Calculated properties

a 3-atom Pd cluster on bare GaAs(110), lowest flat-lying form by r2SCAN+rVV10 (remark: the flat form isn't level) -> shortest Pd-Pd distance within the cluster 2.78 Å, shortest distance to a surface Ga atom 2.46 Å, net Bader charge on the cluster -0.58 e, net Hirshfeld spin moment on the cluster 0.0 μB, adhesion energy against the free cluster frozen in this shape (positive if bound) 9.09 eV
a 3-atom Pd cluster on bare ZrN(100), lowest heaped or upright form by r2SCAN+rVV10 (remark: the program warned about an electronic state) -> shortest Pd-Pd distance within the cluster 2.51 Å, shortest distance to a surface N atom 2.07 Å, net Bader charge on the cluster -1.24 e, net Hirshfeld spin moment on the cluster 0.0 μB, adhesion energy against the free cluster frozen in this shape (positive if bound) 7.06 eV
supported cluster of 5 palladium atoms on bare β-Si3N4(0001), most stable isomer lying flat on the surface by r2SCAN+rVV10 (remark: the surface is metastable, as it has a lower form) -> shortest Pd-Pd distance within the cluster 2.61 Å, shortest distance to a surface N atom 2.03 Å, net Bader charge on the cluster -0.57 e, net Hirshfeld spin moment on the cluster 0.0 μB, adhesion energy against the free cluster frozen in this shape (positive if bound) 16.39 eV
a 5-atom Pd cluster on α-cristobalite SiO2(101) with 4.9 F per nm², lowest heaped or upright form by r2SCAN+rVV10 -> shortest Pd-Pd distance within the cluster 2.53 Å, shortest distance to a surface O atom 2.34 Å, net Bader charge on the cluster 0.07 e, net Hirshfeld spin moment on the cluster 2.0 μB, adhesion energy against the free cluster frozen in this shape (positive if bound) 1.05 eV